r²SCAN with HSE06 band edges predicts that an interstitial Al atom (Al(i)) in PZT 50/50 [R3m] (at the chemical-potential limit giving the lowest formation energy, Δμ(Al) = -4.53 eV (elemental reference)) (remark: not converged with the cell's size; a lower state may be missing; not checked against measurements) has a ΔE_f(q = +1) with the Fermi energy at the VBM of 2.69 eV.

B2GP-PLYP-D3(BJ)//ωB97X-D3(BJ) gives the gas-phase DI channel e⁻ + BOCl2 → 2e⁻ + BCl2⁺ + O (remark: not checked against measurements) a thermochemical threshold at 0 K of 13.00 eV.

HSE06 predicts that oxygen vacancy with incorporated sulfur near the interface between amorphous Al2O3 and the amorphous InGaZnO4 beneath it (depth in a-InGaZnO4 = 0.7 Å, relative to interface 2) (remark: one site in one model) has a M_tot (spin) for charge state +1 of 1 Bohr magnetons, a S–Al bond length, the shortest bond of the S atom, in charge state +1 of 2.282 angstrom, a q_IAO(S), charge state +1 of -0.18 e and a highest Hirshfeld atomic spin density, on S, q = +1 of 0.44 Bohr magnetons.

r²SCAN+rVV10 gives a single Cl2 molecule on freestanding graphene with a pore formed by removing one six-carbon ring and capping each of the 6 edge atoms with one H (dissociated) (remark: Cl comes free of the sheet; one such state, which may not be the lowest) a Bader charge of the molecule's atoms together of -0.97 e, a d_min(Cl_mol–C_sheet) of 1.85 angstrom and a total magnetic moment μ_tot (spin contribution) of 0.00 Bohr magnetons.